* Hf2ZrNbO8 [Pmm2]: PBEsol (remark: doubtful: it includes the strain energy of another functional's geometry) E_f -3.3 eV per atom